formula; space group; system; functional; result
Ni3Co3Pt2; P4mm; -; EAM (force field); K0 201 GPa
wilkmanite (Ni3Se4); -; under biaxial strain of +4.5% in the (010) plane; BLYP; "electronic DOS in a window of about ±0.2 eV centered on the Fermi energy 0.777 states/eV per atom; E_strain 20.30 meV/atom; average in-plane normal stress (+ tensile, − compressive) 3.166 GPa"